Simulation summary

compound	space group	method	result
tetragonal Au1 Nb2 Pt1	No. 139	r²SCAN	electric field gradient V$_{zz}$ at Nb 2.07 ×10²¹ V/m²; η$_{Q}$(Nb) 0.00; abs(C$_{Q}$) for Nb 16.0 MHz; highest zero-field quadrupole resonance frequency of the Nb nuclei 2.67 MHz
CrAu8Al2	C2/m	r²SCAN	electric field gradient V$_{zz}$ at Cr -1.17 ×10²¹ V/m²; η$_{Q}$(Cr) 0.00; abs(C$_{Q}$) for Cr 4.23 MHz; highest zero-field quadrupole resonance frequency of the Cr nuclei 2.12 MHz; electric field gradient V$_{zz}$ at Al 1.28 ×10²¹ V/m²; η$_{Q}$(Al) 0.29